Simulation summary

Sn₂Mg₂Y (Cmcm); r2SCAN; colour parameter L* 83; CIELAB a* (+ red, − green) 0.00; CIELAB b* 0.00; chroma (C*_ab) 0.00
Zn₂Mg₄ScY (P-4m2); r2SCAN; colour parameter L* 78; CIELAB a* (+ red, − green) 1; CIELAB b* 1; chroma (C*_ab) 1
ZnPd₃Ba₂ (Pmm2); r2SCAN; colour parameter L* 72; CIELAB a* (+ red, − green) 0.00; CIELAB b* -1; chroma (C*_ab) 1
MoWV₂C₃ (Cm); r2SCAN; colour parameter L* 78; CIELAB a* (+ red, − green) 0.00; CIELAB b* 1; chroma (C*_ab) 1
CuY₆Se₃S₂ (C2/m); r2SCAN; colour parameter L* 67; CIELAB a* (+ red, − green) 4; CIELAB b* 21; chroma (C*_ab) 21
Sr2Pt6AlP (R-3m); r2SCAN; colour parameter L* 77; CIELAB a* (+ red, − green) -1; CIELAB b* 2; chroma (C*_ab) 3
BeCuScP₂ (P3m1); r2SCAN; colour parameter L* 72; CIELAB a* (+ red, − green) 1; CIELAB b* 5; chroma (C*_ab) 5
NpSi3 (Pm-3m); r2SCAN; colour parameter L* 86; CIELAB a* (+ red, − green) 0.00; CIELAB b* 9; chroma (C*_ab) 9
Pd₂CoSe₆ (C2/m); r2SCAN+rVV10; colour parameter L* 78; CIELAB a* (+ red, − green) -1; CIELAB b* -1; chroma (C*_ab) 2
Sc₃C₂Sb (P6₃/mmc); r2SCAN; colour parameter L* 74; CIELAB a* (+ red, − green) -4; CIELAB b* 3; chroma (C*_ab) 5
Y2Pd9Ag (P4/mmm); r2SCAN; colour parameter L* 75; CIELAB a* (+ red, − green) -1; CIELAB b* -6; chroma (C*_ab) 6
Ti3CTe3 (P21/m); r2SCAN; colour parameter L* 69; CIELAB a* (+ red, − green) 4; CIELAB b* 0.00; chroma (C*_ab) 4
MgPt4Ga2Al (R-3m); r2SCAN; colour parameter L* 79; CIELAB a* (+ red, − green) -1; CIELAB b* 8; chroma (C*_ab) 8
AuPd₅Te (P4/mmm); r2SCAN; colour parameter L* 82; CIELAB a* (+ red, − green) 1; CIELAB b* 2; chroma (C*_ab) 2
Sr12Ag6Al (Im-3); r2SCAN; colour parameter L* 81; CIELAB a* (+ red, − green) 1; CIELAB b* 2; chroma (C*_ab) 2
CoCaB (P4/nmm); r2SCAN+rVV10; colour parameter L* 71; CIELAB a* (+ red, − green) -5; CIELAB b* 13; chroma (C*_ab) 14
CuTe₂ (copper ditelluride) (P-3m1); r2SCAN+rVV10; colour parameter L* 93; CIELAB a* (+ red, − green) -1; CIELAB b* 3; chroma (C*_ab) 3
TiMn2GaC2 (P63/mmc); r2SCAN; colour parameter L* 78; CIELAB a* (+ red, − green) 0.00; CIELAB b* 2; chroma (C*_ab) 2
GaZrNi₂ (P6₃/mmc); r2SCAN; colour parameter L* 73; CIELAB a* (+ red, − green) -2; CIELAB b* -5; chroma (C*_ab) 5
PtNiBaGe₂ (I-4m2); r2SCAN; colour parameter L* 71; CIELAB a* (+ red, − green) 9; CIELAB b* 3; chroma (C*_ab) 9
Cu₂PdMg (P4/mmm); r2SCAN; colour parameter L* 84; CIELAB a* (+ red, − green) 3; CIELAB b* 7; chroma (C*_ab) 8
rock-salt erbium phosphide; r2SCAN; colour parameter L* 66; CIELAB a* (+ red, − green) 2; CIELAB b* 2; chroma (C*_ab) 3
Cu₄RhLa (Cmmm); r2SCAN; colour parameter L* 84; CIELAB a* (+ red, − green) -1; CIELAB b* 4; chroma (C*_ab) 4
Cu₃Hf₅ (P4/mmm); r2SCAN; colour parameter L* 77; CIELAB a* (+ red, − green) -4; CIELAB b* -2; chroma (C*_ab) 5
Ga₂PdHf₂ (P4/mbm); r2SCAN; colour parameter L* 75; CIELAB a* (+ red, − green) -1; CIELAB b* 0.00; chroma (C*_ab) 1
Bi₄Ag₃CaBa₂ (P-4m2); r2SCAN+rVV10; colour parameter L* 71; CIELAB a* (+ red, − green) -1; CIELAB b* -4; chroma (C*_ab) 5
Ni₂YSb₂ (P4/nmm); r2SCAN; colour parameter L* 77; CIELAB a* (+ red, − green) -2; CIELAB b* 4; chroma (C*_ab) 5
SnAlAg₆ (P4/mmm); r2SCAN; colour parameter L* 91; CIELAB a* (+ red, − green) 1; CIELAB b* 15; chroma (C*_ab) 15
Ga₄Pt₆Sr (P-6m2); r2SCAN; colour parameter L* 79; CIELAB a* (+ red, − green) 2; CIELAB b* 1; chroma (C*_ab) 2
GaY₄PS₂ (P2/m); r2SCAN; colour parameter L* 64; CIELAB a* (+ red, − green) 2; CIELAB b* 3; chroma (C*_ab) 4
W₃V₂Nb₂ (C2/m); r2SCAN; colour parameter L* 80; CIELAB a* (+ red, − green) 1; CIELAB b* 1; chroma (C*_ab) 1
SnNiSc₂ (P2₁/m); r2SCAN; colour parameter L* 75; CIELAB a* (+ red, − green) 2; CIELAB b* 3; chroma (C*_ab) 3